First-principles data

Task: estimate the RPBE//rev-vdW-DF2 result for the reaction Al(CH3CH(CH2)CH3)Cl* → AlCl* + CH3CH(CH2)CH3* on Al/Sc-terminated Al3Sc(111).
Answer: activation barrier from the adsorbed reactant 1.19 eV

Task: estimate the transition-state theory on optB88-vdW//r2SCAN+rVV10 (no better than guessing on published processes) result for the initial uptake of (diisopropylamino)silane after the inhibitor aniline (100 Pa; a layer with a one-molecule gap in each cell wherever it stays) on clean Mo(110) vs. amorphous SiO2 with 4.1 OH/nm² (precursor at 10 Pa) (remark: r2SCAN+rVV10 missed its lab check on sticking probabilities; first steps on ideal surfaces, not a film's selectivity; one patch of a glass that a learned potential made; the reference surface relaxed to a lower form; the slab has a lower form; this approach missed its lab check on selectivity; uptake on Mo(110) may be too high).
Answer: log10 of the uptake rate on Mo(110) over that on SiO2 (150 °C) 0.0, log10 of the uptake rate on Mo(110) over that on SiO2 (250 °C) 0.0 and log10 of the uptake rate on Mo(110) over that on SiO2 (350 °C) 0.1

Q: What does r2SCAN+rVV10 give for a Br atom (in Br2Si; bonded to Si) of reacted SiBr4 (split into Br2Si (on Ir) and 2 × Br (on Ir)) on bare Ir(111) slab (coverage 0.98 per nm²) (remark: other products may be lower)?
A: The bond length Br-Si is 2.21 Å and the height above the adsorbate-free surface's top heavy atom is 3.7 Å.

Task: estimate the DD-PBE0 result for a substitutional fluorine impurity (F_O) in amorphous Ga2O3 (at an O site originally bonded to Ga at 1.82 Å, Ga at 1.91 Å, Ga at 1.95 Å) (remark: a learned potential made the glass; not checked against measurements; one site in one model; the ion has left its site, so it's more like an interstitial near a neutral vacancy).
Answer: transition level below conduction band (+1/-1) 0.18 eV

Q: What does GGA-PBEsol give for Bi_2 on clean distorted-cubic TaN(100) (lowest flat-lying form) (remark: a soft, vacancy-free slab, unlike the real crystal)?
A: The shortest Bi-Bi distance within the cluster is 3.01 Å, the shortest distance to a surface Ta atom is 3.01 Å, the net Bader charge on the cluster is -0.53 e, the net Hirshfeld spin moment on the cluster is 0.0 μB and the adhesion energy against the free cluster frozen in this shape (positive if bound) is 3.95 eV.

Q: What does DFT-LDA give for a stack of 4 WS2 monolayers arranged as AbA CaC AcA CaC (sites lettered from the bottom, anions in capitals) (remark: not checked against measurements)?
A: The lattice constant (fixed at the lone layer's) is 3.131 Å, the electrostatic potential step (vacuum above minus below) is 79.2 mV and the out-of-plane 2D polarization (positive upward) is 0.701 pC/m.

Task: estimate the ωB97M-V/SMD//B3LYP-D4 result for the reaction Si(SiH3)2(OH)-SiH3 + H2O (Si-Si cleavage, aqueous, Si cluster model) (6 further explicit waters, in pure water, associative path) (remark: this method missed its lab check; the change with temperature is unreliable).
Answer: Gibbs energy barrier at 80 °C (largest rise from the reactants or any minimum reached first) 106.7 kJ/mol, log10 of the Eyring rate per bond in s⁻¹ (80 °C, in pure water) -2.9, Gibbs energy barrier at 160 °C (largest rise from the reactants or any minimum reached first) 123.4 kJ/mol and log10 of the Eyring rate per bond in s⁻¹ (160 °C, in pure water) -1.9

Q: What does RPBE give for interstitial O at the Σ5 (210)[001] symmetric tilt grain boundary in CsCl-type NiAl (one solute atom per 0.73 nm²) (remark: not checked against measurements)?
A: The Rice-Wang change in the work of separation per solute atom (negative if embrittling) (solute at its most stable site on either fracture surface) is -1.36 eV.